Ti₂CO (I4₁/amd, No. 141) was studied in HISS (remark: without LO-TO splitting), where its top optical phonon equals 734 cm⁻¹. Fe₂V (I4/mmm, No. 139) was studied in DFT-PBEsol (remark: doubtful), where its elastic constant C12 equals 179.8 GPa, its elastic constant C13 equals 147.7 GPa, its elastic constant C33 equals 355.1 GPa, its elastic constant C44 equals 103.9 GPa, its largest spin moment on one atom equals 1.980 μB and its Poisson's ratio (Hill average) equals 0.303. Within vdW-DF3-opt2, IrTlCs₂Cl₆ (Fm3̄m, No. 225) is found to have a volume of 29.9 Å³ per atom. CuBa₂LiP₂ (P6̄m2, No. 187) was studied in PET-MAD-S 1.6+D3(BJ) (machine-learned potential) (remark: without LO-TO splitting), where its top optical phonon equals 422 cm⁻¹.